Pr2Be2GeO7 (P-421m) (at 300 K) was studied in r²SCAN, where its cubic forces at classical thermal displacements percent of harmonic equals 15, its four phonon percent of heat carrying phonons scattering equals 4 and its tunnelling percent of conductivity equals 5.
Sr3Ta2O8 (C2/c) (at 600 K) was studied in r²SCAN, where its cubic forces at classical thermal displacements percent of harmonic equals 21, its four phonon percent of heat carrying phonons scattering equals 8 and its tunnelling percent of conductivity equals 25.
Within r2SCAN+rVV10, trigonal Gd2GeI2 (P-3m1) (600 K) is found to have a cubic forces at classical thermal displacements percent of harmonic of 28, a four phonon percent of heat carrying phonons scattering of 15 and a tunnelling percent of conductivity of 2.
triclinic GeTeSe (P1) (600 K) was studied in r2SCAN+rVV10, where its cubic forces at classical thermal displacements percent of harmonic equals 26, its four phonon percent of heat carrying phonons scattering equals 24 and its tunnelling percent of conductivity equals 7.
monoclinic Sr6GaRu2O12 (C2/m) (300 K) was studied in r²SCAN, where its cubic forces at classical thermal displacements percent of harmonic equals 16 and its four phonon percent of heat carrying phonons scattering equals 12.
Within r²SCAN, cubic Mg6HfS8 (Fm-3m) (300 K) is found to have a cubic forces at classical thermal displacements percent of harmonic of 18, a four phonon percent of heat carrying phonons scattering of 9 and a tunnelling percent of conductivity of 16.
triclinic CuSbO3F (P-1) (600 K) was studied in r²SCAN, where its cubic forces at classical thermal displacements percent of harmonic equals 22, its four phonon percent of heat carrying phonons scattering equals 15 and its tunnelling percent of conductivity equals 13.
Within r2SCAN+U, monoclinic Nd2CoPtO6 (P21/c) (300 K) is found to have a cubic forces at classical thermal displacements percent of harmonic of 16, a four phonon percent of heat carrying phonons scattering of 4 and a tunnelling percent of conductivity of 6.
Within r2SCAN+rVV10, monoclinic stannous phosphite (SnHPO3) (Cc) (300 K) is found to have a cubic forces at classical thermal displacements percent of harmonic of 15, a four phonon percent of heat carrying phonons scattering of 21 and a tunnelling percent of conductivity of 10.
Within r²SCAN, orthorhombic iron diselenide (600 K) is found to have a cubic forces at classical thermal displacements percent of harmonic of 16, a four phonon percent of heat carrying phonons scattering of 10 and a tunnelling percent of conductivity of 1.
Within r²SCAN, BaAsF5 (P-1) (at 300 K) is found to have a cubic forces at classical thermal displacements percent of harmonic of 19, a four phonon percent of heat carrying phonons scattering of 18 and a tunnelling percent of conductivity of 30.
hexagonal CrVS4 (P-6m2) (600 K) was studied in r2SCAN+rVV10, where its cubic forces at classical thermal displacements percent of harmonic equals 19, its four phonon percent of heat carrying phonons scattering equals 6 and its tunnelling percent of conductivity equals 0.00.
Within r²SCAN, monoclinic TlSmW2O8 (C2/c) (600 K) is found to have a cubic forces at classical thermal displacements percent of harmonic of 20, a four phonon percent of heat carrying phonons scattering of 17 and a tunnelling percent of conductivity of 39.
NdTaO4 (C2/c) (at 600 K) was studied in r²SCAN, where its cubic forces at classical thermal displacements percent of harmonic equals 20, its four phonon percent of heat carrying phonons scattering equals 14 and its tunnelling percent of conductivity equals 22.
BaScSe2F (P4/mmm) (at 600 K) was studied in r²SCAN, where its cubic forces at classical thermal displacements percent of harmonic equals 26, its four phonon percent of heat carrying phonons scattering equals 21 and its tunnelling percent of conductivity equals 11.
Within r²SCAN, monoclinic ordered BeSiAs1.5P0.5 (C2) (300 K) is found to have a cubic forces at classical thermal displacements percent of harmonic of 15, a four phonon percent of heat carrying phonons scattering of 7 and a tunnelling percent of conductivity of 0.00.